Computed values

formula, symmetry, method, result
CoPd₃, "P4/mmm, #123", r2SCAN meta-GGA, theoretical density 11.2 g cm⁻³
Au₂GeV₂Se₄, "P2₁/c, #14", r2SCAN+rVV10, average volume per atom 19.4 A^3/atom
stibioclaudetite (SbAsO₃), "P2₁/c, #14", r2SCAN+rVV10, abs(CQ) for As 208 MHz; highest-frequency As NQR line 104 MHz
BaPdGe₂, "Pmmn, #59", r2SCAN meta-GGA, abs(CQ) for Pd 58.9 MHz; highest-frequency Pd NQR line 17.2 MHz; electric field gradient Vzz at Ge 3.18 ×10²¹ V/m²; electric field gradient asymmetry η at the germanium nucleus 0.55; abs(CQ) for Ge 15.1 MHz; highest-frequency Ge NQR line 2.45 MHz
BaSrPdSi3, Fmmm, r2SCAN meta-GGA, Ba 5d contribution to N(EF) in states per eV per Ba atom 0.44; Sr 4d contribution to N(EF) in states per eV per Sr atom 0.31; Pd 4d contribution to N(EF) in states per eV per Pd atom 0.25; Si 3p contribution to N(EF) in states per eV per Si atom 0.43
SrV₂O₆ (strontium metavanadate), "C2/m, #12", r2SCAN meta-GGA, average QTAIM atomic volume of Sr 17.1 Å3; average QTAIM atomic volume of V 7.2 Å3; average QTAIM atomic volume of O 17.4 Å3
C5H9NO6P2S, P-1, r2SCAN+rVV10, 2p-projected electron count per O site in the occupied bands 5.0; O 2p-band center vs. VBM (occupied states) -2.96 eV; 2p-projected electron count per N site in the occupied bands 3.5; N 2p-band center vs. VBM (occupied states) -6.18 eV; 3p-projected electron count per S site in the occupied bands 3.6; S 3p-band center vs. VBM (occupied states) -3.26 eV
columbite-type nickel metavanadate, -, r2SCAN+U, Ni atomic magnetic moment μ(Ni) 1.67 Bohr magnetons; V atomic magnetic moment μ(V) 0.06 Bohr magnetons
LiAg₂Br₃, "Cc, #9", r2SCAN+rVV10, effective mass of holes in the c direction 1.4 mₑ; mh* (∥ b) 2.3 mₑ; hole effective mass along a* 2.6 mₑ
TaFeGe, "P4/nmm, #129", r2SCAN meta-GGA, first-neighbor distance r(Fe–Ge) 2.47 Å; first-neighbor distance r(Ta–Ge) 2.66 Å
C₁₀H₁₈BaN₂O₁₈, "C2/m, #12", r2SCAN+rVV10, CBM effective mass 3.70 mₑ
BaSrAg₂In₂, "P3̄m1, #164", r2SCAN meta-GGA, N(EF) 0.66 per eV per atom
La(HCO2)3, R3m, r2SCAN meta-GGA, elastic stiffness constant C11 120 GPa; elastic stiffness constant C12 63.4 GPa; elastic stiffness constant C13 50.4 GPa; elastic stiffness constant C33 114 GPa; elastic stiffness constant C44 27.3 GPa; elastic stiffness constant C14 -8.8 GPa
KNiAsO₄·H₂O, "Pmn2₁, #31", r2SCAN+U shifted to the HSE06 gap, photon energy at which the direct absorption coefficient reaches 1 μm⁻¹ 5.49 eV; calculated onset–gap separation (E_onset − E_gap) 0.36 eV; photon energy at which the direct absorption coefficient reaches 10 μm⁻¹ 6.22 eV; direct absorption coefficient at 589 nm 0.00 per μm; ideal solar conversion efficiency of a 0.5 micron thick PV cell without phonon-assisted absorption 0.0 %
Zr₅Fe₆Al, "Immm, #71", r2SCAN meta-GGA, volume magnetization μ0M 0.46 T; spin polarization P at the Fermi energy -27 %
HfNbC₂, "R3̄m, #166", r2SCAN meta-GGA, abs(CQ) for Nb 18.2 MHz; highest-frequency Nb NQR line 3.03 MHz; electric field gradient Vzz at C -0.12 ×10²¹ V/m²; electric field gradient asymmetry η at the carbon nucleus 0.00
La₅Ag₂Sb, "I4/mcm, #140", r2SCAN meta-GGA, average volume per atom 31.1 A^3/atom
YPt₂Ge₂, "C2/m, #12", r2SCAN meta-GGA, first-neighbor distance r(Pt–Ge) 2.50 Å; first-neighbor distance r(Y–Ge) 2.98 Å
C15H12Cl2N2O2, P-1, r2SCAN with spin–orbit coupling, spin splitting of the valence band 0.00 meV; linear spin-splitting coefficient for holes 0.00 eV Å; conduction-electron spin splitting 0.00 meV; spin-splitting strength α in the conduction band 0.00 eV Å
BaLaMg₂Ru, "P4/mmm, #123", r2SCAN meta-GGA, average volume per atom 30.1 A^3/atom
NdRh3C, Pm-3m, r2SCAN meta-GGA, ωp 2.64 eV; rms Fermi velocity ⟨v_F²⟩^(1/2) 5.47 ×10⁵ m/s; product of resistivity and mean free path 45.0 ×10⁻¹⁶ Ω m²
CaAuInGa, "C2/m, #12", r2SCAN meta-GGA, Ca 3d contribution to N(EF) in states per eV per Ca atom 0.29; Au 5d contribution to N(EF) in states per eV per Au atom 0.061; In 5s contribution to N(EF) in states per eV per In atom 0.046; In 5p contribution to N(EF) in states per eV per In atom 0.25; Ga 4s contribution to N(EF) in states per eV per Ga atom 0.045; Ga 4p contribution to N(EF) in states per eV per Ga atom 0.31
TiFeRuIr, "F4̄3m, #216", r2SCAN meta-GGA, volume magnetization μ0M 0.99 T; spin polarization P at the Fermi energy -5 %
KSrMoCl₆, "P3̄1c, #163", HSE06 hybrid DFT, maximum absolute site-projected moment within Mo spheres 2.13 Bohr magnetons
Zr₅GeBi₃, "P6₃/mcm, #193", r2SCAN meta-GGA, Zr 4d contribution to N(EF) in states per eV per Zr atom 0.77; Ge 4s contribution to N(EF) in states per eV per Ge atom 0.007; Ge 4p contribution to N(EF) in states per eV per Ge atom 0.16; Bi 6s contribution to N(EF) in states per eV per Bi atom 0.021; Bi 6p contribution to N(EF) in states per eV per Bi atom 0.11
Li4PbCrO6, C2, r2SCAN meta-GGA, electric field gradient Vzz at Pb 16.1 ×10²¹ V/m²; electric field gradient asymmetry η at the lead nucleus 0.58; electric field gradient Vzz at Cr -8.83 ×10²¹ V/m²; electric field gradient asymmetry η at the chromium nucleus 0.17; abs(CQ) for Cr 32.0 MHz; highest-frequency Cr NQR line 16.1 MHz
Au₈InGe₂, "C2/m, #12", r2SCAN meta-GGA, imaginary part of the interband dielectric function at 3 eV 9.6; imaginary part of the interband dielectric function at 5 eV 5.4
LaPd₂Al₄, "Pnma, #62", r2SCAN meta-GGA, "ωp 3.66 eV; rms Fermi velocity ⟨v_F²⟩^(1/2) 5.04 ×10⁵ m/s; product of resistivity and mean free path 19.7 ×10⁻¹⁶ Ω m²; ħω_p,min 2.56 eV; largest principal plasma frequency 5.10 eV; ρ0λ along the best axis 11.0 ×10⁻¹⁶ Ω m²"
Rh₃Pb₂Se₂, "R3̄m, #166", r2SCAN meta-GGA, "ωp 2.59 eV; rms Fermi velocity ⟨v_F²⟩^(1/2) 3.54 ×10⁵ m/s; product of resistivity and mean free path 26.9 ×10⁻¹⁶ Ω m²; ħω_p,min 2.36 eV; largest principal plasma frequency 2.69 eV; ρ0λ along the best axis 24.6 ×10⁻¹⁶ Ω m²"
HfIrPd₂, "P4/mmm, #123", r2SCAN meta-GGA, "ωp 4.49 eV; rms Fermi velocity ⟨v_F²⟩^(1/2) 3.93 ×10⁵ m/s; product of resistivity and mean free path 11.6 ×10⁻¹⁶ Ω m²; ħω_p,min 4.15 eV; largest principal plasma frequency 5.12 eV; ρ0λ along the best axis 8.27 ×10⁻¹⁶ Ω m²"
Ag5Sn2Te7, C2, r2SCAN+rVV10, N(EF) 0.37 per eV per atom
Lu₂Ta₂O₇, "Fd3̄m, #227", r2SCAN meta-GGA, imaginary part of the interband dielectric function at 3 eV 0.07; imaginary part of the interband dielectric function at 5 eV 2.7